Calculated properties

r²SCAN+rVV10 predicts that NaLiGe2Br6 (C2/c) has a mean Bader charge on sodium atoms of 0.87 e, a mean Bader charge on lithium atoms of 0.91 e, a mean Bader charge on germanium atoms of 1.01 e and a mean Bader charge on bromine atoms of -0.63 e.